DFT results

monoclinic La$_6$Se$_5$ [C2/m, #12] by r2SCAN+rVV10 -> worst-axis ρ$_{0λ}$ 38.2 ×10⁻¹⁶ Ω m²
monoclinic CsKZnI$_4$ [P2$_1$/m, #11] by r2SCAN+rVV10 -> E above hull 0.0 meV per atom, cohesion energy 2.63 eV atom⁻¹, mass per unit volume 4.18 g/cm^3, ΔE$_f$ with SOC -1.302 eV atom⁻¹
cubic Mn$_2$VGa [Fm-3m, #225] by r2SCAN+SOC -> orbital moment per Mn atom (M ∥ a) 0.005 Bohr magnetons, orbital moment per V atom (M ∥ a) -0.020 Bohr magnetons
tetragonal CsBr$_2$F [P4/mmm, #123] by r2SCAN+SOC -> valence-band spin splitting Δ$_v$ 0.00 meV, valence-band linear Rashba/Dresselhaus spin-splitting coefficient 0.00 eV Å, conduction-band spin splitting 0.00 meV, conduction-band spin-splitting constant α 0.00 eV Å
tetragonal K$_2$NiCl$_5$ [I4mm, #107] by r2SCAN+U+rVV10 -> m$_h$* (ab plane) 1.6 m_0, hole effective mass along c 1.6 m_0
InMoO4 [P-3m1] by r2SCAN+U -> E$_{form}$ -1.8 eV atom⁻¹
trigonal Ba$_3$ZnNb$_2$O$_9$ [P-3m1, #164] by r2SCAN meta-GGA -> E(VB) − E(VB−1) 0.00 eV
Zr5Pb3Te [P63/mcm] by r2SCAN meta-GGA -> EFG V$_{zz}$ (Pb) 20.4 ×10²¹ V/m², asymmetry parameter of the electric field gradient at Pb 0.40, EFG V$_{zz}$ (Te) 2.95 ×10²¹ V/m², asymmetry parameter of the electric field gradient at Te 0.00